Calculated properties

Formula & System & Theory & Remark & Energy above the wurtzite phase [meV per formula unit] \\
\hline
layered hexagonal phase of GaN containing zinc at 16.7% and silicon at 16.7% of the cation sites, constrained to stay flat & zero stress, one Ga$_{32}$Zn$_8$Si$_8$N$_{48}$ special quasirandom structure (SQS) & r2SCAN & not checked against measurements & 489.8 \\
cubic zinc-blende GaN with 33.3% of the cations substituted by Mg and 16.7% by Ta & zero stress, one Ga$_{24}$Mg$_{16}$Ta$_8$N$_{48}$ special quasirandom structure (SQS) & LDA & not checked against measurements & 57.8 \\
La-substituted GaN in the zinc blende structure, with a La cation site fraction of 4.17% & zero stress, one Ga$_{46}$La$_2$N$_{48}$ special quasirandom structure (SQS) & r²SCAN+rVV10 & not checked against measurements & 19.7 \\
zinc blende AlN with B on 8.33% of the cation sites and Lu on 8.33% of the cation sites & stress-free, one quasi-random Al40B4Lu4N48 cell & HSE06 on r²SCAN+rVV10 geometries & not checked against measurements & 53.3 \\
layered hexagonal phase of AlN containing magnesium at 16.7% and zirconium at 16.7% of the cation sites, constrained to stay flat & zero stress, one Al$_{32}$Mg$_8$Zr$_8$N$_{48}$ special quasirandom structure (SQS) & PBEsol & not checked against measurements & 68.5 \\
layered hexagonal (held flat) AlN with Ca on 12.5% of the cation sites and Hf on 12.5% of the cation sites & stress-free, one quasi-random Al36Ca6Hf6N48 cell & HSE06 on r²SCAN+rVV10 geometries & not checked against measurements & 163.4 \\
zb-Al$_{0.67}$Sc$_{0.33}$N with 12.5% of the cations replaced by Zn and 4.17% of the N sites left vacant for charge compensation & zero stress, one Al$_{26}$Sc$_{16}$Zn$_6$N$_{46}$ special quasirandom structure (SQS) & LDA & not checked against measurements & 105.4 \\
layered hexagonal AlN doped with 27.1 cat% Sc, held flat & zero stress, one Al$_{35}$Sc$_{13}$N$_{48}$ special quasirandom structure (SQS) & r2SCAN & not checked against measurements & 111.3 \\
zb-GaN with 18.8% of the cations replaced by Zn and 6.25% of the N sites left vacant for charge compensation & zero stress, one Ga$_{39}$Zn$_9$N$_{45}$ special quasirandom structure (SQS) & HSE06 on r²SCAN+rVV10 geometries & not checked against measurements & 39.9 \\
layered hexagonal (held flat) AlN with Zn on 12.5% of the cation sites and Mo on 4.17% of the cation sites & stress-free, one quasi-random Al40Zn6Mo2N48 cell & LDA & not checked against measurements; a structure has almost no gap, so the k-mesh may be too coarse & 154.3 \\
Si-doped layered hexagonal AlN with charge-compensating cation vacancies (Si on 6.25%, vacancies on 2.08% of cation sites), layers held flat & zero stress, one Al$_{44}$Si$_3$N$_{48}$ special quasirandom structure (SQS) & PBEsol & not checked against measurements & 182.4 \\
zinc blende GaN with Sc on 50% of the cation sites & stress-free, one quasi-random Ga24Sc24N48 cell & LDA & not checked against measurements & 30.3 \\